Computed values

r2SCAN+rVV10 predicts that C$_{11}$H$_{12}$Cl$_2$ (P$\bar{1}$) has a bulk elastic modulus of 11 GPa.
DFT-r2SCAN predicts that Mg$_5$P$_4$Sr (P$\bar{3}$m1) has a bulk elastic modulus of 62 GPa.
DFT-r2SCAN gives GeMg$_2$SiSr (I4mm) a bulk elastic modulus of 54 GPa.
DFT-r2SCAN gives vanadium dioxide fluoride (VO$_2$F) (P1) a bulk elastic modulus of 28 GPa.
DFT-r2SCAN gives AlCu$_5$Pd$_4$ (P$\bar{1}$) a bulk elastic modulus of 171 GPa.
DFT-r2SCAN gives NbRu$_5$Sc$_2$Si$_2$ (P4/mbm) a bulk elastic modulus of 212 GPa.
DFT-r2SCAN gives TaZn$_8$Zr$_3$ (R3m) a bulk elastic modulus of 125 GPa.
DFT-r2SCAN predicts that BaMn2Ge2 (I4/mmm) has a bulk elastic modulus of 58 GPa.
r2SCAN+rVV10 predicts that C$_{12}$H$_{10}$MnN$_2$O$_6$ (C2/c) has a bulk elastic modulus of 24 GPa.
DFT-r2SCAN predicts that Ca$_2$IrNi$_3$ (R$\bar{3}$m) has a bulk elastic modulus of 122 GPa.
DFT-r2SCAN gives BaSbF7 (P-1) a bulk elastic modulus of 31 GPa.
DFT-r2SCAN predicts that Au$_6$MgZn (P4/mmm) has a bulk elastic modulus of 136 GPa.
DFT-r2SCAN predicts that Ca2MgS3 (Immm) has a bulk elastic modulus of 66 GPa.
DFT-r2SCAN gives CoCuFeGe$_2$ (Pmma) a bulk elastic modulus of 131 GPa.
DFT-r2SCAN gives Sr4Mg3In (P4/mmm) a bulk elastic modulus of 23 GPa.
DFT-r2SCAN gives Er$_2$Rh$_3$Si (R$\bar{3}$m) a bulk elastic modulus of 160 GPa.